DFT results

crystal; symmetry; system; method; remark; result; measured
TaVO5; P21/m; +1.2% shear strain between [100] and [010]; PBE+D3(BJ); doubtful: the cell may not be fully relaxed; calculated band gap 1.78 eV; -
GeSi3; P3m1; -3% biaxial strain in the (0001) plane; r²SCAN; -; "hole mass (harmonic mean over directions) 0.230 m_e; energy relative to the unstrained cell 28.51 meV/atom; mean in-plane stress, positive in tension -7.670 GPa"; -
SiCO4; P2; biaxial ε_∥ = +4.5%, (001) plane; GGA-PBEsol; -; lowest optical phonon at the zone centre (negative if imaginary) 84.71 cm⁻¹; -
ordered Ta0.5Nb0.5P; Imm2; biaxial ε_∥ = +1%, (100) plane; WC; -; volume 15.8 Å³/atom; -
AgMo3; Pm-3n; -; DFT-LDA; -; volume 15.2 Å³/atom; -
ε-SnAg3; -; under biaxial strain of +2.4% in the (001) plane, other dimensions fixed; MACE-MPA-0 (machine-learned potential); -; "energy relative to the unstrained cell 8.811 meV/atom; mean in-plane stress, positive in tension 2.864 GPa"; -
anatase TiO2; I41/amd; -; PBE+U; -; calculated band gap 2.37 eV; band gap 3.2 eV (anatase)
Hf2YKO6; I-42m; -; HSE06@PBE; -; calculated smallest direct gap 6.121 eV; -
HfAl2SrO6; R32; -; SevenNet-l3i5 (machine-learned potential); -; volume 10.4 Å³/atom; -
SnBaCe2O6; R3; -; r²SCAN; -; calculated smallest direct gap 1.570 eV; -
ordered AlP0.75As0.25; Cm; -2.4% strain applied along the [010] axis; GFN1-xTB (tight binding); -; volume 21.2 Å³/atom; -
NiCo2As2O8; P21/c; -; r²SCAN; -; largest spin moment on one atom 2.700 μB; -